Computed values

hybrid DFT (HSE06) predicts that Rh incorporated on the Hf sublattice (Rh_Hf) in m-hafnium oxide (net spin 1 μB at charge 0 and 0 μB at charge -1) (remark: such energies were too low in their lab check) has a vertical emission energy if radiative (electron capture at charge 0) of 3.09 eV and a vertical photoionization energy (electron release from charge -1) of 4.72 eV.